r²SCAN+rVV10 predicts that K3Bi3ZrS8 (R-3m) has a ⟨V_Bader⟩(K) of 21.3 Å³, a ⟨V_Bader⟩(Bi) of 21.9 Å³, a ⟨V_Bader⟩(Zr) of 12.8 Å³ and a ⟨V_Bader⟩(S) of 32.3 Å³. r²SCAN+U+rVV10 gives copper(II) fluorosulfate (P-1) a ⟨V_Bader⟩(Cu) of 8.8 Å³, a ⟨V_Bader⟩(S) of 3.6 Å³, a ⟨V_Bader⟩(O) of 14.9 Å³ and a ⟨V_Bader⟩(F) of 14.6 Å³. r²SCAN+U gives InAlVF6 (P312) a ⟨V_Bader⟩(In) of 31.4 Å³, a ⟨V_Bader⟩(Al) of 3.0 Å³, a ⟨V_Bader⟩(V) of 11.1 Å³ and a ⟨V_Bader⟩(F) of 15.4 Å³. r²SCAN+rVV10 gives Mn2La4As5 (P-3m1) a ⟨V_Bader⟩(La) of 22.9 Å³, a ⟨V_Bader⟩(Mn) of 15.2 Å³ and a ⟨V_Bader⟩(As) of 32.9 Å³. r2SCAN meta-GGA predicts that Au2Pd3Ti2 (C2/m) has a ⟨V_Bader⟩(Ti) of 9.7 Å³, a ⟨V_Bader⟩(Pd) of 16.9 Å³ and a ⟨V_Bader⟩(Au) of 20.4 Å³. r²SCAN+rVV10 predicts that C16H19IO3S (P-1) has a ⟨V_Bader⟩(C) of 9.2 Å³, a ⟨V_Bader⟩(H) of 6.8 Å³, a ⟨V_Bader⟩(O) of 16.9 Å³, a ⟨V_Bader⟩(S) of 6.8 Å³ and a ⟨V_Bader⟩(I) of 42.4 Å³. r2SCAN meta-GGA predicts that InZn6Ca2 (P-3m1) has a ⟨V_Bader⟩(Ca) of 14.6 Å³, a ⟨V_Bader⟩(Zn) of 19.5 Å³ and a ⟨V_Bader⟩(In) of 28.4 Å³. r2SCAN meta-GGA predicts that Zn15Co2Sc2 (R-3m) has a ⟨V_Bader⟩(Sc) of 12.7 Å³, a ⟨V_Bader⟩(Co) of 14.1 Å³ and a ⟨V_Bader⟩(Zn) of 14.8 Å³. r2SCAN meta-GGA predicts that LaNi2Al2 (P4/nmm) has a ⟨V_Bader⟩(La) of 21.4 Å³, a ⟨V_Bader⟩(Ni) of 22.7 Å³ and a ⟨V_Bader⟩(Al) of 10.7 Å³. r2SCAN meta-GGA gives Ba3Au4Al4 (Cmcm) a ⟨V_Bader⟩(Ba) of 28.7 Å³, a ⟨V_Bader⟩(Au) of 38.2 Å³ and a ⟨V_Bader⟩(Al) of 10.4 Å³. r2SCAN meta-GGA gives In2TiO5 (Pnma) a ⟨V_Bader⟩(In) of 12.1 Å³, a ⟨V_Bader⟩(Ti) of 6.9 Å³ and a ⟨V_Bader⟩(O) of 12.8 Å³. r2SCAN meta-GGA predicts that Ba2Rh3AgSn4 (P-4m2) has a ⟨V_Bader⟩(Ba) of 25.7 Å³, a ⟨V_Bader⟩(Rh) of 24.3 Å³, a ⟨V_Bader⟩(Ag) of 22.0 Å³ and a ⟨V_Bader⟩(Sn) of 23.7 Å³.